CsCdBiBr6 (space group P-31c, trigonal) / GGA-PBEsol / directionally averaged hole effective mass (harmonic mean): 6.352 m₀